## CoPt (space group P4/nmm), (001) surface, 14.4 Å film
LDA results
electronic density of states near the Fermi level (within about 0.2 eV): 1.185 states/eV per atom
spin polarization near EF: -43.30 %
maximum spin magnetic moment on a single atom: 1.766 μB

## δ-titanium nitride
HSE03 results
electronic density of states near the Fermi level (within about 0.4 eV): 0.348 states/eV per atom

## ordered Cs₁.₅Rb₀.₅CuP (space group Pm), As incorporated on the P sublattice (10-fold site), 1 in 8
PBEsol results
substitution energy: -0.02 eV

## calcium indium vanadium fluoride (CaInVF₆) (space group P312)
PBEsol results
maximum spin magnetic moment on a single atom: 1.606 μB

## intermetallic NiAu₂Sn₄ (space group C2/m), (001) facet, 11.5 Å film
HSE12s results
remark: doubtful: it includes the strain energy of another functional's geometry
γ_surf: 0.85 J/m^2

## Cu2Al3 (space group P-3m1), Pd substituting for Cu, 1 in 12
vdW-DF-C09 results
remark: doubtful: it includes the strain energy of another functional's geometry
substitution energy: -1.69 eV

## tantalum molybdenum sulfide (TaMoS₄) (space group R3m), neutral interstitial H atom, 24-atom cell
r2SCAN+D3(BJ) results
electronic density of states near the Fermi level (within about 0.4 eV): 0.234 states/eV per atom

## titanium aluminum carbide (Ti₂AlC) (space group R3m), (112̄0) facet, 7.6 Å film
PBEsol results
electronic density of states near the Fermi level (within about 0.2 eV): 0.830 states/eV per atom

## intermetallic Zr₈Cu₂FeNi (space group P422)
HSE06 results
volume: 18.8 Å³/atom

## intermetallic V₅Mo₂, (100)-oriented film, about 9 Å thick ({332} on the underlying cubic axes), with Nb for the outermost V
r2SCAN results
electron work function: 3.50 eV

## spinel nickel germanate, Fe incorporated on the Ge sublattice, 1 in 4
HSE06 results
calculated largest energy gap near the Fermi level: 2.343 eV
calculated HOMO-LUMO gap: 0.000 eV
total magnetic moment per cell: 20 μB
maximum spin magnetic moment on a single atom: 4.097 μB

## LaRhAsF (space group P4/nmm), (101) surface, 7.3 Å film
HSE12s results
electron affinity: 2.87 eV

## Y3Pd2Sn3 (space group P31m), Cd substituting for Pd, 1 in 6
r2SCAN results
substitution energy: 1.49 eV

## Ta2NbWS8 (space group P3m1)
r2SCAN+rVV10 results
electronic density of states near the Fermi level (within about 0.4 eV): 0.498 states/eV per atom

## intermetallic CaPd₆In₆ (space group Immm), Au incorporated on the Pd sublattice (site 2 of 2), 16.7% Au
LDA results
electronic density of states near the Fermi level (within about 0.4 eV): 0.494 states/eV per atom

## intermetallic CaRuGa₂ (space group Pnma)
MACE-MPA-0 (machine-learned potential) results
volume: 19.3 Å³/atom

## Ge₂SnTe₄ (space group C2/m), (110) facet, 3.9 Å film
PBEsol results
calculated E_gap: 0.00 eV

## intermetallic Sc₃Cu₄Sn₂ (space group P31m), Zn incorporated on the Cu sublattice (9-fold site), 1 in 12
r2SCAN results
substitution energy: -0.39 eV

## intermetallic Cr₅Al (space group Cmmm)
N12 results
remark: doubtful
electronic density of states near the Fermi level (within about 0.2 eV): 0.787 states/eV per atom
spin polarization near EF: 15.22 %
maximum spin magnetic moment on a single atom: 1.267 μB

## zirconium carbide (Zr₆C₅) (space group C2/m), Ge incorporated on the C sublattice (site 1 of 3), 1 in 15
r2SCAN results
a-axis lattice constant: 5.828 Å
unit-cell parameter b: 10.17 Å
cell length c: 5.832 Å
average bond length at the dopant site (6 nearest neighbors): 2.530 Å
volume change per atom: 3.131 %

## ordered Mg₁.₅Zn₁.₅PdAu₂ (space group Imm2)
optB88-vdW results
electronic density of states near the Fermi level (within about 0.4 eV): 0.288 states/eV per atom

## intermetallic LaNi₃Cu₂ (space group P6/mmm), neutral Cu vacancy, 36-atom cell, from the pure elements
r2SCAN results
ΔEf: 0.81 eV

## ferroelectric orthorhombic zirconia, Y incorporated on the Zr sublattice, 1 in 8
r2SCAN+rVV10 results
remark: doubtful: it includes the strain energy of another functional's geometry
substitution energy: 2.42 eV

## PdNiCu2 (space group R-3m)
HISS results
electronic density of states near the Fermi level (within about 0.2 eV): 0.208 states/eV per atom
spin polarization near EF: 6.52 %
maximum spin magnetic moment on a single atom: 1.187 μB